Task: estimate the DFT (r2SCAN) result for YNi$_{11}$Si (space group #12).
Answer: density of states within about 0.4 eV of the Fermi level 0.997 states/eV per atom, spin polarisation near the Fermi level -57.54 % and largest spin moment on one atom 0.660 μB

Task: estimate the DFT (r2SCAN) result for a neutral Ni-site vacancy (site 5 of 6) in Pt$_5$Ni$_6$ (space group #1) (33-site supercell).
Answer: density of states within about 0.4 eV of the Fermi level 0.958 states/eV per atom, spin polarisation near the Fermi level -56.89 %, net spin moment of the cell 20.09 μB and largest spin moment on one atom 1.033 μB

Task: estimate the r2SCAN+D3(BJ) result for a neutral Pd-on-Mg antisite in MgPtPdAg (space group Pmmm) (32-atom cell).
Answer: density of states within about 0.4 eV of the Fermi level 0.418 states/eV per atom

Task: estimate the r2SCAN+D3(BJ) result for a neutral Ca-on-Au antisite defect in Ca$_3$Mg$_2$Au$_3$ (space group #162) (48-site supercell).
Answer: density of states within about 0.4 eV of the Fermi level 0.513 states/eV per atom

Q: What does rVV10 give for a neutral Sn-site vacancy (next to 4 S and 2 Se) in Sn$_4$S$_3$Se$_4$Te (space group #6) (24-site supercell)?
A: The density of states within about 0.4 eV of the Fermi level is 0.228 states/eV per atom.

Task: estimate the hybrid DFT (HSE06) result for SrCu3Ge2 (space group P63/mmc).
Answer: density of states within about 0.4 eV of the Fermi level 0.331 states/eV per atom

Q: What does hybrid DFT (HSE06) give for a Ni dopant on an Au site in MgYAuCu (space group #216) (1-in-8 replacement)?
A: The density of states within about 0.4 eV of the Fermi level is 0.540 states/eV per atom.

Q: What does rev-vdW-DF2 give for ordered WGe$_{0.75}$Si$_{1.25}$ (space group #38)?
A: The density of states within about 0.4 eV of the Fermi level is 0.186 states/eV per atom.